Crystal; Symmetry; Theory; Result
Fr2S5U2; No. 64; r²SCAN+rVV10; "electron m* (∥ b) 6.3 mₑ; electron effective mass along the c axis 6.5 mₑ"
I5InK4; No. 139; r²SCAN+rVV10; ab-plane hole mass 0.28 mₑ
Al7Cu5La; No. 44; r²SCAN; "width of the hyperbolic frequency range 0.00 eV; avg. Im ε_inter for λ from 800 to 2500 nm 38"
NdTe2Tl; No. 166; r²SCAN+rVV10; "m*_DOS (electrons) 2.1 mₑ; Nc at 300 K 7.4e+19 cm^-3; splitting between the lowest and second-lowest conduction bands 0.92 eV; hole effective mass 0.22 mₑ; density of states effective mass of holes 0.22 mₑ; valence band effective density of states Nv at 300 K 2.5e+18 cm^-3"
Mn4TaW; No. 164; r²SCAN; "Fermi-level DOS projected onto Ta 5d orbitals (per eV per Ta atom) 0.82; Fermi-level DOS projected onto W 5d orbitals (per eV per W atom) 0.92; Fermi-level DOS projected onto Mn 3d orbitals (per eV per Mn atom) 0.60"
Ir2Sr4Zn3; No. 12; r²SCAN; "interband part of Im ε(ω) at a photon energy of 3 eV 7.8; interband part of Im ε(ω) at a photon energy of 5 eV 3.8"
Al5Ca2Zn12; No. 166; r²SCAN; ρλ along the worst axis 21.8 ×10⁻¹⁶ Ω m²
BiCl6LiPb; No. 163; r²SCAN+rVV10; "avg. Bader vol. (Li) 3.7 Å^3; avg. Bader vol. (Pb) 24.4 Å^3; avg. Bader vol. (Bi) 20.2 Å^3; avg. Bader vol. (Cl) 32.4 Å^3"